DFT results

BaNi8P4 (I4/m) / DFT (r2SCAN) / permittivity at 633 nm (ε1): -4.4 / permittivity at 633 nm (ε2): 13
orthorhombic TiGaBa₂Te₅ (Cmc2₁, orthorhombic) / r²SCAN+rVV10 / mean electron effective mass: 0.43 electron masses
Y2NiCoO6 (R-3) / r²SCAN+U / gap slope with pressure: -2.2 meV/GPa / calculated gap slope with log volume: 0.39 eV / calculated least direct gap slope with log volume: 0.13 eV / log moment slope with log volume: 0.52 / hydrostatic bulk modulus: 178 GPa
orthorhombic AuLaBaTe₃ (Pnma, orthorhombic) / r²SCAN+rVV10 / formation energy: -1.52 eV per atom
Y2RuIn (P4/mmm) / DFT (r2SCAN) / field gradient Vzz (Y): 1.19 ×10²¹ V/m² / field gradient's asymmetry (Y): 0.00 / field gradient Vzz (Ru): 4.78 ×10²¹ V/m² / field gradient's asymmetry (Ru): 0.00 / quadrupole coupling size (Ru): 53.2 MHz / highest NQR line (Ru): 16.0 MHz
C11H14BrNO3 (P21) / r²SCAN+rVV10 / mean Bader charge (C): 0.31 e / mean Bader charge (H): 0.10 e / mean Bader charge (O): -1.13 e / mean Bader charge (N): -1.32 e / mean Bader charge (Br): -0.09 e
LaFe2GeSi (I4mm) / DFT (r2SCAN) / states at the Fermi level per eV per atom of its element (La 5d): 0.32 / states at the Fermi level per eV per atom of its element (La 4f): 0.059 / states at the Fermi level per eV per atom of its element (Fe 3d): 0.64 / states at the Fermi level per eV per atom of its element (Ge 4s): 0.016 / states at the Fermi level per eV per atom of its element (Ge 4p): 0.16 / states at the Fermi level per eV per atom of its element (Si 3p): 0.16
cubic Mn₄AgS₈ (F4̄3m, cubic) / DFT (r2SCAN) / shear modulus: 23.9 GPa / Young's modulus: 63.6 GPa / Poisson ratio: 0.33 / density: 3.91 g/cm³ / hydrostatic bulk modulus: 62.0 GPa / universal anisotropy index: 0.52
La2Ni4Ga5 (Fmmm) / DFT (r2SCAN) / reflectance (450 nm): 47 % / reflectance (550 nm): 50 % / reflectance (633 nm): 49 % / reflectance (650 nm): 50 %
NiAs-type PtSn (P63/mmc) / DFT (r2SCAN) / interband ε2 (0.5 eV): 7.4 / interband ε2 (0.75 eV): 9.4 / interband ε2 (1 eV): 12 / interband ε2 (1.25 eV): 17 / interband ε2 (1.5 eV): 22 / interband ε2 (2 eV): 11
hexagonal Al₃CoTi₂ (P6₃/mmc, hexagonal) / DFT (r2SCAN) / formation energy: -0.46 eV per atom
tetragonal MgGeP₂ (I4̄2d, tetragonal) / r²SCAN shifted to the HSE06 gap / refractive index at long wavelengths: 2.87 / electronic permittivity: 8.26 / refractive index at 589 nm: 3.22 / birefringence at long wavelengths: 0.047 / birefringence at 589 nm: 0.093 / onset of direct absorption at 1 per μm: 2.76 eV
tetragonal PtLa₂KO₅ (P4/mbm, tetragonal) / DFT (r2SCAN) / electrons per atom (filled shells, K 3p): 6.0 / band centre from the valence band top (filled shells, K 3p): -12.82 eV / electrons per atom (filled shells, La 5d): 1.2 / band centre from the valence band top (filled shells, La 5d): -2.88 eV / electrons per atom (filled shells, La 4f): 0.2 / band centre from the valence band top (filled shells, La 4f): -1.90 eV
MgMnHfS4 (Imma) / r²SCAN shifted to the HSE06 gap / calculated onset above band gap: 1.13 eV / onset of direct absorption at 10 per μm: 2.67 eV / direct absorption at 589 nm: 0.24 per μm / efficiency of an ideal solar cell 0.5 μm thick by direct absorption: 9.1 %
orthorhombic Sn₅Cu₂Yb₄ (Pmmn, orthorhombic) / DFT (r2SCAN) / states at the Fermi level: 1.01 per eV per atom
SrZn2Ga2 (I4/mmm) / DFT (r2SCAN) / states at the Fermi level: 0.31 per eV per atom